[rev-vdW-DF2] inward diffusion of S at the N-terminated ε-TaN(10-11) surface, 1.2 S nm⁻², incorporation from the most stable surface site into the most stable subsurface site (2.15–4.3 Å deep) (remark: not checked against measurements; rough, as the saddle is mainly a motion of other atoms; the saddle leads to a state with a displaced host atom): ZPE correction to the activation energy = 0.02 eV, kinetic prefactor (300 °C) = 1.5e+12 s⁻¹